Compound, Symmetry, Functional, Result
FeNi6Pt, P4/mmm, r2SCAN meta-GGA, single-crystal elastic constant C11 365 GPa; single-crystal elastic constant C12 116 GPa; single-crystal elastic constant C13 179 GPa; single-crystal elastic constant C33 296 GPa; single-crystal elastic constant C44 126 GPa; single-crystal elastic constant C66 63.3 GPa
Sc5ZrC4, C2/m, r2SCAN meta-GGA, single-crystal elastic constant C44 74.0 GPa; single-crystal elastic constant C55 70.3 GPa; single-crystal elastic constant C66 95.1 GPa; single-crystal elastic constant C15 -2.4 GPa; single-crystal elastic constant C25 -4.5 GPa; single-crystal elastic constant C35 -2.1 GPa
SrY2S4, Pnma, r2SCAN meta-GGA, single-crystal elastic constant C44 41.2 GPa; single-crystal elastic constant C55 26.5 GPa; single-crystal elastic constant C66 31.2 GPa
Ba2Pd6ZnIn, R-3, r2SCAN meta-GGA, single-crystal elastic constant C11 124 GPa; single-crystal elastic constant C12 57.6 GPa; single-crystal elastic constant C13 58.9 GPa; single-crystal elastic constant C33 107 GPa; single-crystal elastic constant C44 7.8 GPa; single-crystal elastic constant C14 -1.6 GPa